First-principles data

compound  symmetry  system  functional  remark  result
GaInCdSe₄  I4̄  (110) biaxial strain, ε = -4.5%  PBE+SOC  -  hole effective mass m_h* harmonically averaged over directions 0.226 m_0
ZrAl₂O₅  Cmcm  (001) biaxial strain, ε = +2%  DFT-r2SCAN  -  hole effective mass m_h* harmonically averaged over directions 1.139 m_0; elastic strain energy 8.524 meV per atom; average in-plane stress (tensile positive) 6.043 GPa
Al₂In₅N₇  C2  (001) in-plane biaxial strain of +1.6%, no out-of-plane cell relaxation  DFT-PBEsol  -  hole effective mass m_h* harmonically averaged over directions 0.163 m_0; elastic strain energy 7.139 meV per atom; average in-plane stress (tensile positive) 5.215 GPa
K₃Sb₂Cl₉  P321  (0001) biaxial strain, ε = -1.5%  DFT-r2SCAN  -  hole effective mass m_h* harmonically averaged over directions 0.841 m_0; elastic strain energy 1.019 meV per atom; average in-plane stress (tensile positive) -0.217 GPa
HfAl₂SrO₆  R32  -  AM05  doubtful  hole effective mass m_h* harmonically averaged over directions 1.984 m_0
cinnabar-type mercuric oxide  -  -  r²SCAN+rVV10  -  hole effective mass m_h* harmonically averaged over directions 1.560 m_0
In4GaAlN6  Cm  -  DFT (LDA)  -  hole effective mass m_h* harmonically averaged over directions 0.269 m_0
Sn₄GeSTe₄  R3m  (112̄0) biaxial strain, ε = +2%  DFT-PBE  doubtful: the gap is so narrow that the bands may be inverted  hole effective mass m_h* harmonically averaged over directions 0.101 m_0
ZrHf₃O₈  I4̄2m  uniaxially strained by -3% along [001]  PW91  doubtful  hole effective mass m_h* harmonically averaged over directions 1.496 m_0
Ga₇InP₅As₃  Cm  -  DFT-PBE  -  hole effective mass m_h* harmonically averaged over directions 0.130 m_0
CaCdF4  Cmmm  -  DFT-PBE  doubtful  hole effective mass m_h* harmonically averaged over directions 2.542 m_0
SnZrO₄  C2  (001) biaxial strain, ε = +0.5%  DFT-PBEsol  doubtful  hole effective mass m_h* harmonically averaged over directions 3.323 m_0
MgZn2Se3  P3m1  -  DFT-PBE  -  hole effective mass m_h* harmonically averaged over directions 0.281 m_0; Voigt–Reuss–Hill shear modulus 22.11 GPa; aggregate Young's modulus Y (VRH) 58.08 GPa; C11 87.20 GPa; C12 36.37 GPa
BST50 (BaSrTi₂O₆)  P4/mmm  (100) biaxial strain, ε = -1.2%  DFT-PBE  doubtful  hole effective mass m_h* harmonically averaged over directions 1.162 m_0
zirconium nitride chloride (ZrNCl)  R3̄m  (0001) in-plane biaxial strain of -4.5%, no out-of-plane cell relaxation  DFT-r2SCAN  -  hole effective mass m_h* harmonically averaged over directions 0.696 m_0
ScGa2AlO6  Cm  at 2.5 GPa  DFT (LDA)  doubtful  hole effective mass m_h* harmonically averaged over directions 2.566 m_0